First-principles data

Crystal, Symmetry, System, Method, Remark, Computed band gap [eV]
Ga2 Mg3 Pd3, Cmcm, "(0 0 1) face, 6.5 Å thick", HSE03, -, 0.00
Br2 Cl4 Cs2 Te1, I4/mmm, -, GW (G₀W₀@PBEsol), -, 3.91
Ga1 O1 Sc2 Y1, Cmcm, -, WC, -, 0.00
Cl1 Sb1 Se1, C2/m, "two-dimensional crystal, 1 ML", LDA, -, 1.13
Br1 Cs1 O4, I4_1/amd, "(0 0 1) face, 18.5 Å thick", HSE12s, -, 6.27
Al3 Ca3 Ge2 Pd1, P-62m, "(10-10) face, 12.0 Å thick", HSE06, -, 0.00
Pd5 Pt4 Zn4, I4/m, "(1 1 0) face, 6.8 Å thick", HSE06, -, 0.00
TaAlB, Cmcm, "(100) surface, 8.2 Å film", r2SCAN, -, 0.00
F3 Ni1, R-3, "(11-20) face, 12.0 Å thick", HSE06, doubtful: the result may owe much to the strain of another method's geometry, 1.14
Ba1 Cu2 Rh1, -, "thin (11-20)-oriented layer, thickness ≈ 8 Å, indices referred to the ordered cell, Pd substituted for the outermost Cu", LDA, -, 0.00
Hf2 P1 Zn1 Zr1, Cmc2_1, -, HSE06, -, 0.00
Al1 In1 O3, Pnma, "(1 0 0) face, 10.5 Å thick", HISS+SOC, -, 4.31
MgSbSe2Br, C2/m, "(110) surface, 11.3 Å film", WC, -, 1.55
Ag2 Pt1 Y1, I4/mmm, "(1 0 0) face, 8.0 Å thick", HSE06, -, 0.00
Ge1 O6 Si2, C222, -, LAK, -, 5.26
Fe5 Ni1 Pd2 Pt2, P4mm, "(1 1 0) face, 3.7 Å thick", HSE06, -, 0.00